Simulation summary

| crystal | space group | system | method | remark | γ_surf [J m⁻²] |
|---|---|---|---|---|---|
| BiYO2Te(100) slab | I4mm, no. 107 | 7.8 Å thin film | r2SCAN+SOC | doubtful: it includes the strain energy of another functional's geometry | 0.7 |
| TiNbC2(10-10) slab | R-3m, no. 166 | 5.4 Å thin film | DFT (PBE) | doubtful: it includes the strain energy of another functional's geometry | 3.7 |